| crystal | system | functional | remark | result |
|---|---|---|---|---|
| amorphous InGaO_x (In/Ga = 1/2) | O atom (bonded to 3 Ga; 2.70 Å from the defect) at an O vacancy (charge 0; the missing O was bonded to 1 In and 2 Ga; nearest metals In at 1.6 Å, Ga at 1.7 Å, Ga at 2.4 Å, Ga at 3.2 Å and Ga at 3.7 Å) | LAK on r²SCAN geometries | such values missed their lab check; a learned potential made the glass | ¹⁷O quadrupole coupling C_Q (eQV_zz/h) 4.60 MHz |
| non-crystalline In–Ga–Zn oxide with [In]:[Ga]:[Zn] = 1:4:1 | O atom (bonded to 2 Ga and 1 Zn at 1.85 to 1.92 Å), quenched, defect-free, sample ID 4 | r2SCAN | such values missed their lab check; a learned potential made the glass | ¹⁷O quadrupole coupling C_Q (eQV_zz/h) 4.92 MHz; asymmetry parameter η of the electric field gradient tensor 0.30 |
| amorphous GaZnO_x (Ga/Zn = 1/1) | O atom (bonded to 3 Ga; 2.60 Å from the defect) at an O vacancy holding two H (charge +2; as one H on metal and a hydroxyl; the missing O was bonded to 2 Ga and 1 Zn; nearest metals Ga at 1.7 Å, Ga at 1.9 Å, Zn at 2.3 Å, Zn at 2.7 Å and Ga at 3.4 Å) | r2SCAN | such values missed their lab check; a learned potential made the glass | ¹⁷O quadrupole coupling C_Q (eQV_zz/h) 4.47 MHz; asymmetry parameter η of the electric field gradient tensor 0.42 |
| non-crystalline In–Ga–Zn oxide with [In]:[Ga]:[Zn] = 1:3:2 | O atom (bonded to 1 In and 2 Ga; 2.84 Å from the defect) at an O vacancy holding one H (charge +1; as H on metal; the missing O was bonded to 2 Ga and 2 Zn; nearest metals Zn at 1.7 Å, Ga at 1.9 Å, Ga at 2.3 Å, Zn at 2.4 Å and Ga at 3.4 Å) | r2SCAN | such values missed their lab check; a learned potential made the glass | ¹⁷O quadrupole coupling C_Q (eQV_zz/h) 5.06 MHz; asymmetry parameter η of the electric field gradient tensor 0.57 |
| amorphous InGaO_x (In/Ga = 2/1) | O atom (bonded to 4 In; 2.83 Å from the defect) at an O vacancy (charge 0; the missing O was bonded to 2 In and 2 Ga; nearest metals Ga at 1.6 Å, Ga at 1.7 Å, In at 2.6 Å, In at 2.8 Å and Ga at 3.4 Å) | LAK on r²SCAN geometries | such values missed their lab check; a learned potential made the glass; includes a lasting rearrangement of the glass | ¹⁷O quadrupole coupling C_Q (eQV_zz/h) 3.21 MHz |
| non-crystalline In–Ga–Zn oxide with [In]:[Ga]:[Zn] = 2:1:3 | O atom (bonded to 2 In and 2 Zn; 2.66 Å from the defect) at interstitial H (charge -1; as H on metal; nearest metals Zn at 1.7 Å, Zn at 1.9 Å, Zn at 2.5 Å, Zn at 2.8 Å and Zn at 3.1 Å) | LAK on r²SCAN geometries | such values missed their lab check; a learned potential made the glass; usually not the lowest form at this charge; includes a lasting rearrangement of the glass | ¹⁷O quadrupole coupling C_Q (eQV_zz/h) -1.85 MHz |
| amorphous Ga-Zn oxide (Ga:Zn = 5:1) | O atom (bonded to 3 Ga; 3.72 Å from the defect) at interstitial H (charge -1; as a hydroxyl; nearest metals Ga at 2.4 Å, Ga at 2.5 Å, Ga at 2.5 Å, Ga at 2.6 Å and Zn at 2.6 Å) | HSE06 on r²SCAN geometries | such values missed their lab check; a learned potential made the glass; metals trap two of the electrons; includes a lasting rearrangement of the glass | ¹⁷O quadrupole coupling C_Q (eQV_zz/h) 5.92 MHz |
| amorphous InGaO_x (In/Ga = 1/5) | O atom (bonded to 3 Ga; 2.78 Å from the defect) at an O vacancy (charge 0; the missing O was bonded to 1 In and 2 Ga; nearest metals Ga at 1.4 Å, In at 1.7 Å, Ga at 2.6 Å, Ga at 3.5 Å and Ga at 3.5 Å) | LAK on r²SCAN geometries | such values missed their lab check; a learned potential made the glass; includes a lasting rearrangement of the glass | ¹⁷O quadrupole coupling C_Q (eQV_zz/h) 4.36 MHz |
| non-crystalline In–Ga–Zn oxide with [In]:[Ga]:[Zn] = 3:2:1 | O atom (bonded to 1 In and 2 Ga; 3.80 Å from the defect) at an O vacancy (charge 0; the missing O was bonded to 2 In, 1 Ga and 1 Zn; nearest metals In at 1.7 Å, Ga at 1.8 Å, Zn at 2.2 Å, In at 2.4 Å and In at 3.4 Å) | r2SCAN | such values missed their lab check; a learned potential made the glass; the sign means little, as η is near 1 | ¹⁷O quadrupole coupling C_Q (eQV_zz/h) -4.02 MHz; asymmetry parameter η of the electric field gradient tensor 1 |
| amorphous In-Ga oxide (In:Ga = 3:1) | O atom (bonded to 4 In; 2.80 Å from the defect) at an O vacancy holding one H (charge +1; as H on metal; the missing O was bonded to 3 In and 1 Ga; nearest metals In at 2.1 Å, Ga at 2.2 Å, In at 2.2 Å, In at 2.5 Å and In at 3.4 Å) | LAK on r²SCAN geometries | such values missed their lab check; a learned potential made the glass | ¹⁷O quadrupole coupling C_Q (eQV_zz/h) 2.15 MHz |
| amorphous InZnO_x (In/Zn = 5/1) | O atom (bonded to 4 In at 2.14 to 2.29 Å), quenched, defect-free, sample ID 4 | r2SCAN | such values missed their lab check; a learned potential made the glass | ¹⁷O quadrupole coupling C_Q (eQV_zz/h) 1.80 MHz; asymmetry parameter η of the electric field gradient tensor 0.73 |
| InGaZnO₄ (amorphous) | O atom (bonded to 2 In, 1 Ga and 1 Zn; 2.61 Å from the defect) at an O vacancy with one H 3.5 Å away (charge -1; as H on metal; the missing O was bonded to 3 In and 1 Ga; the metals nearest to the vacant site are In at 1.6 Å, In at 1.8 Å, In at 2.2 Å, Zn at 3.5 Å and Ga at 3.6 Å) | r2SCAN | such values missed their lab check; a learned potential made the glass; metals trap two of the electrons, and in HSE06 such forms are almost never as stable as charge +1 | ¹⁷O quadrupole coupling C_Q (eQV_zz/h) -0.99 MHz; asymmetry parameter η of the electric field gradient tensor 0.67 |
| amorphous In-Zn oxide (In:Zn = 2:1) | O atom (bonded to 4 In at 2.15 to 2.28 Å), defect-free, quenched sample 7 | HSE06 on r²SCAN geometries | such values missed their lab check; a learned potential made the glass | ¹⁷O quadrupole coupling C_Q (eQV_zz/h) 2.36 MHz |
| amorphous In-Zn oxide (In:Zn = 1:2) | O atom (bonded to 2 In and 2 Zn; 3.89 Å from the defect) at an O vacancy holding one H (charge +1; as H on metal; the missing O was bonded to 1 In and 3 Zn; nearest metals Zn at 1.7 Å, In at 1.9 Å, Zn at 2.2 Å, Zn at 2.7 Å and In at 3.3 Å) | HSE06 on r²SCAN geometries | such values missed their lab check; a learned potential made the glass | ¹⁷O quadrupole coupling C_Q (eQV_zz/h) -3.41 MHz |
| non-crystalline In–Ga–Zn oxide with [In]:[Ga]:[Zn] = 5:1:6 | O atom (bonded to 2 In and 2 Zn; 3.33 Å from the defect) (the higher in coupling of 2 such) at an O vacancy (charge +2; the missing O was bonded to 2 In and 2 Zn; nearest metals In at 2.2 Å, Zn at 2.5 Å, Zn at 2.5 Å, Zn at 2.9 Å and Zn at 3.2 Å) | HSE06 on r²SCAN geometries | such values missed their lab check; a learned potential made the glass; includes a lasting rearrangement of the glass | ¹⁷O quadrupole coupling C_Q (eQV_zz/h) 3.83 MHz |
| amorphous Ga-Zn oxide (Ga:Zn = 1:2) | O atom (neighbours Zn at 1.87 Å (which has 4 O), Zn at 1.88 Å (4 O), Zn at 1.93 Å (4 O); 2.84 Å from the defect) at an O vacancy with one H 3.9 Å away (charge -1; as H on metal; the missing O was bonded to 4 Zn; the metals nearest to the vacant site are Zn at 1.6 Å, Zn at 1.8 Å, Zn at 1.9 Å, Zn at 2.1 Å and Zn at 2.9 Å) | HSE06 on r²SCAN geometries | such values missed their lab check; a learned potential made the glass; it may ionize in a larger cell; metals trap two of the electrons, and in HSE06 such forms are almost never as stable as charge +1 | ¹⁷O quadrupole coupling C_Q (eQV_zz/h) 4.48 MHz; asymmetry parameter η of the electric field gradient tensor 0.57 |